Simulation summary

| formula | system | functional | qB(reacting Ti, TS) from Bader charge analysis [e] | qB(reacting N, TS) from Bader charge analysis [e] | qB(reacting C, TS) from Bader charge analysis [e] | qB(reacting H, TS) from Bader charge analysis [e] |
|---|---|---|---|---|---|---|
| TiN(100) (clean surface) | reaction butanal → C4H7O* + H* (by C-H scission, with the H going to the surface's N), 1.16 nm² cell | r2SCAN+rVV10 | 1.84 | -1.73 | -0.23 | 0.30 |